Simulation summary

C1 Ge1 Si4 (Pm, monoclinic)
functional: DFT-PBEsol
density of states within about 0.4 eV of the Fermi level: 0.226 states/eV per atom

orthorhombic nickel germanide, (010) surface, 3.4 Å thick layer
functional: DFT-PBEsol
density of states within about 0.4 eV of the Fermi level: 0.693 states/eV per atom

ordered Si1.5Ge0.5C (Imm2, orthorhombic)
functional: PBE+D3(BJ)
density of states within about 0.4 eV of the Fermi level: 0.127 states/eV per atom

ordered PtSi0.75Ge0.25 (Pm, monoclinic), Bi on the Si site (Bi_Si) (site 3 of 3), 8.33% Bi-doped, at a (001) biaxial strain of -3% (ordered structure's axes)
functional: DFT-PBE
density of states within about 0.4 eV of the Fermi level: 0.330 states/eV per atom

Al1 Ni1 (C2/m, monoclinic)
functional: DFT-PBEsol
density of states within about 0.4 eV of the Fermi level: 0.418 states/eV per atom

Cu1 O4 Sn3 (P4mm, tetragonal), neutral Cu-site vacancy (V_Cu), 32-site supercell
functional: PBE+D3(BJ)
density of states within about 0.4 eV of the Fermi level: 0.229 states/eV per atom

Al6 Cu5 Ir1 (Pmmm, orthorhombic), Au on the Cu site (Au_Cu) (next to 8 Al, 5 Cu and 1 Ir), 1 in every 10 substituted
functional: DFT-PBEsol
density of states within about 0.4 eV of the Fermi level: 0.238 states/eV per atom

ordered Hf3TaTe0.5S0.5Se7, nanosheet
functional: DFT-PBEsol
density of states within about 0.4 eV of the Fermi level: 0.305 states/eV per atom

Sb2 Ti3 W3 (R32, rhombohedral), neutral Ti-on-Sb antisite defect (Ti_Sb), 32-site supercell
functional: DFT-PBEsol
density of states within about 0.4 eV of the Fermi level: 0.683 states/eV per atom

CrMnSb2 (Pnnm)
functional: DFT-PBEsol
density of states within about 0.4 eV of the Fermi level: 0.629 states/eV per atom
largest spin moment on one atom: 2.888 μB

D019 YAl3 (P63/mmc), neutral Y vacancy, 24-atom cell
functional: LAK
density of states within about 0.4 eV of the Fermi level: 0.375 states/eV per atom

WMoGeSi3 (Amm2), Al substituting for Ge, 1 in 6
functional: DFT-r2SCAN
density of states within about 0.4 eV of the Fermi level: 0.152 states/eV per atom

Ta4NbC5 (R-3m), W substituting for Ta (site 1 of 2), 25% W
functional: DFT (LDA)
density of states within about 0.4 eV of the Fermi level: 0.343 states/eV per atom

Cr4 Mn1 O8 V1 (F-43m, cubic)
functional: DFT-PBEsol
remark: not the ground state; doubtful
density of states within about 0.4 eV of the Fermi level: 0.325 states/eV per atom
spin polarisation near the Fermi level: 13.62 %

B6 Mo5 (Cmmm, orthorhombic), vanadium on the Mo site (site 1 of 3), x_V = 10%
functional: DFT-PBEsol
density of states within about 0.4 eV of the Fermi level: 0.395 states/eV per atom

WMo (Cmmm), neutral W vacancy, 32-atom cell
functional: DFT-PBE
density of states within about 0.4 eV of the Fermi level: 0.561 states/eV per atom

Al3 Au1 La1 (I4mm, tetragonal), neutral La interstitial (La_i), 25-site supercell
functional: DFT-PBE
density of states within about 0.4 eV of the Fermi level: 0.378 states/eV per atom

Ag1 Ge1 Sc1 (P31m, trigonal), neutral Ag interstitial (Ag_i), 27-site supercell
functional: DFT (LDA)
density of states within about 0.4 eV of the Fermi level: 0.379 states/eV per atom

C5 Hf3 Nb1 Ti1 (Cm, monoclinic), neutral Ti-on-Hf antisite defect (Ti_Hf) (site 1 of 3), 30-site supercell
functional: DFT-PBEsol
density of states within about 0.4 eV of the Fermi level: 0.226 states/eV per atom

Au1 La1 Sb2 (P4/nmm, tetragonal)
functional: SCAN
density of states within about 0.4 eV of the Fermi level: 0.276 states/eV per atom

lithium antimonide (Pm-3m, cubic)
functional: DFT (LDA)
density of states within about 0.4 eV of the Fermi level: 0.415 states/eV per atom

Ag2 Ge1 Li4 Zn1 (R3m, rhombohedral)
functional: DFT-PBEsol
density of states within about 0.4 eV of the Fermi level: 0.272 states/eV per atom

As2 Ga1 In2 Sb1 (P3m1, trigonal), Si on the As site (Si_As) (next to 4 In), 1 in every 8 substituted
functional: SCAN
density of states within about 0.4 eV of the Fermi level: 0.138 states/eV per atom

ZrSnS2Te2 (P3m1), neutral Sn-on-S antisite (next to 3 Zr), 24-atom cell
functional: DFT (LDA)
density of states within about 0.4 eV of the Fermi level: 0.470 states/eV per atom